SiO₂ (amorphous, 4.1 surface F per nm²), O atom (bonded to C and Hf; one of 3 alike) of intact adsorbed Hf(OMe)4, coverage 0.69 × 10¹⁴ cm⁻² by r2SCAN ΔSCF on r2SCAN+rVV10 geometries (remark: not checked against measurements; one small patch, and a learned potential made the glass; the surface is metastable, as it has a lower form; at best metastable, as a reacted form is lower) → O 1s BE shift (ref. O bound to C and Hf in Hf(OMe)4 vapor) 0.69 eV, initial-state part of the O 1s shift (relative to O bonded to C and Hf in gaseous Hf(OMe)4) 1.25 eV, final-state (screening) part of the O 1s shift (relative to O bonded to C and Hf in gaseous Hf(OMe)4) -0.56 eV
bare anatase TiO2(101), O atom (bonded to C, and to Ti of the surface) of intact adsorbed CoCp(CO)2, coverage 0.86 per nm² by PBEsol ΔSCF on r2SCAN+rVV10 geometries (remark: not checked against measurements) → core-level O 1s binding-energy shift (relative to O bonded to C in gaseous CoCp(CO)2) -0.21 eV
amorphous InGaZn₄O₇ capped with amorphous HfO₂, O atom (bonded to 1 H at 1.02 Å, 1 Ga at 1.84 Å and 1 Hf at 2.15 Å; bonded to the added H; at the interface) at an O vacancy with added 2 H (charge +4; 1.8 Å into the amorphous HfO2 from the interface) in a stack by r2SCAN ΔSCF on HSE06 geometries (remark: atoms' shifts narrowly missed their lab check; one small model of the interface; includes a wider rearrangement of the stack; the passivant doesn't stay bonded at the defect) → ΔBE (O 1s, same atom, with defect minus without) 1.88 eV
amorphous oxide of In and Zn in the atomic ratio 2:1, O atom (neighbours Zn at 1.97 Å (which has 4 O), Zn at 1.98 Å (4 O), In at 2.06 Å (4 O), In at 2.35 Å (6 O)), defect-free, melt-quenched sample 5 by HSE06 ΔSCF on r2SCAN geometries (remark: not checked against measurements; a learned potential made the glass) → O 1s XPS binding energy shift vs. the mean over O atoms in the defect-free film 0.27 eV